When a surface Co atom (bonded to 9 Co, and to O of the adsorbate; 0.1 Å above the adsorbate-free surface's top heavy atom; one of 4 alike) beside intact adsorbed MoO2Cl2 on Co(0001) (clean surface) (coverage = 1.19/nm2) is calculated with r2SCAN on r2SCAN+rVV10 geometries (remark: partly dissociated, with a bond stretched by over 18%; at best metastable, as a reacted form is lower), the ground-state Bader charge of Co is 0.16 e, the QTAIM charge of Co in the presence of the core hole, including the hole's charge is 0.03 e, the ground-state spin moment on the cobalt atom is 1.87 μB and the local spin moment ms(Co) with the core hole present is 0.52 μB.
We ran r2SCAN on r2SCAN+rVV10 geometries on a surface Co atom (bonded to H and 7 Si; 0.6 Å below the adsorbate-free surface's top heavy atom) beside reacted B2H6 (split into B2H5 (on Co and Si) and H (on Co)) on pristine CoSi2(111) terminated by a complete Si–Co–Si triple layer (coverage = 0.91/nm2) (remark: other products may be lower) and found that its ground-state Bader charge of Co is -0.96 e and its QTAIM charge of Co in the presence of the core hole, including the hole's charge is -0.71 e.